We ran r²SCAN on an O<sub>i</sub><sup>0</sup> center in Hf<sub>4</sub>SnC<sub>2</sub>Bi in P-6m2 (supercell size: 32 atoms) and found that its displacement d<sub>max</sub> of the most displaced host atom is 0.343 Å.
When HfZrTiS₆ (hafnium zirconium titanium sulfide) in P3m1 is calculated with HSE06+D3(BJ), the calculated widest DOS gap near the Fermi level E<sub>F</sub> is 1.196 eV and the calculated HOMO-LUMO gap is 1.196 eV.
We ran r²SCAN on a Pb<sub>Ba</sub> center in BaScCuTe<sub>3</sub> in Cmcm (substituted fraction x = 1/6) and found that its cell parameter a is 4.312 Å, its cell length b is 14.77 Å, its c-axis length is 11.03 Å, its average distance from the impurity site to the 10 nearest atoms is 3.572 Å and its lattice volume change on a per-atom basis is -1.140 %.
We ran PBEsol on a W<sub>Ca</sub> center in fluorite calcium fluoride (substituted fraction x = 1/8) (remark: doubtful: two programs disagree under PBEsol) and found that its largest atomic spin magnetic moment is 2.240 Bohr magnetons.
We ran HSE06 on Ti<sub>8</sub>Al<sub>2</sub>CN<sub>5</sub> in P-3m1 and found that its formation energy per atom is -1.48 eV atom⁻¹.
We ran r²SCAN on a neutral Si vacancy in IrRhCuSi in F-43m (32-atom cell) and found that its mean outward displacement of first-shell atoms from the defect site is 0.047 Å and its displacement d<sub>max</sub> of the most displaced host atom is 0.075 Å.
When a Ce<sub>Sr</sub> center in SrO<sub>2</sub> (strontium peroxide) in Cmcm (substituted fraction x = 1/12) is calculated with HSE06 (remark: doubtful), the calculated widest DOS gap near the Fermi level E<sub>F</sub> is 2.608 eV.
We ran rVV10 on a S<sub>Te</sub> center in Cu<sub>3</sub>NbSe<sub>3</sub>Te in R3m (substituted fraction x = 1/4) (remark: doubtful: it includes the strain energy of another functional's geometry) and found that its ΔE<sub>sub</sub> is -0.90 eV.